Simulation summary

DFT (LDA) predicts that Mg2Cd3Zn3O8 (space group P3m1) (remark: doubtful: the gap is so narrow that the bands may be inverted) has a harmonic average of the effective mass of holes over crystal directions of 0.465 m_e. WC gives HgZn3Se2Te2 (space group Pmm2) (remark: doubtful: the gap is so narrow that the bands may be inverted) a harmonic average of the effective mass of holes over crystal directions of 0.084 m_e. mBJ gives PbZnSe2 (space group Cm) a harmonic average of the effective mass of holes over crystal directions of 0.351 m_e. GLLB-SC gives TiRuO3 (space group R3c) a harmonic average of the effective mass of holes over crystal directions of 1.363 m_e. DFT (LDA) predicts that Pb3MgSnS5 (space group I4mm) (+3% biaxial strain in the (100) plane, other dimensions held) (remark: doubtful: the gap is so narrow that the bands may be inverted) has a harmonic average of the effective mass of holes over crystal directions of 0.204 m_e. DFT (PBEsol) predicts that LuSc5Ta2O14 (space group C2) has a harmonic average of the effective mass of holes over crystal directions of 1.775 m_e. DFT (LDA) predicts that SbFeO2F2 (space group C2/c) (+1% biaxial strain in the (100) plane) (remark: doubtful: the k-points may have missed a band edge, or a crossing of bands) has a harmonic average of the effective mass of holes over crystal directions of 1.373 m_e. DFT (PBEsol) gives Cd3SeTe2 (space group Imm2) (+1.5% biaxial strain in the (010) plane, other dimensions held) a harmonic average of the effective mass of holes over crystal directions of 0.131 m_e, a strain energy per atom of 4.081 meV atom⁻¹ and a mean in-plane stress (negative in compression) of 1.449 GPa. WC gives La2GaYO6 (space group R-3) a harmonic average of the effective mass of holes over crystal directions of 1.289 m_e. DFT (PBEsol) predicts that PbFCl-type ZrOS ((110) biaxial strain, ε = -2.4%) has a harmonic average of the effective mass of holes over crystal directions of 0.474 m_e, a strain energy per atom of 18.60 meV atom⁻¹ and a mean in-plane stress (negative in compression) of -9.591 GPa. PBE+D3(BJ) gives beta-BiI (+1.5% [100] uniaxial strain) a harmonic average of the effective mass of holes over crystal directions of 0.656 m_e, a strain energy per atom of 0.377 meV atom⁻¹ and an axial stress under uniaxial loading (tensile positive) of 0.211 GPa. DFT (PBE) gives HfSiO4 (space group F-43m) ((111) biaxial strain, ε = -1%) (remark: doubtful) a harmonic average of the effective mass of holes over crystal directions of 2.012 m_e.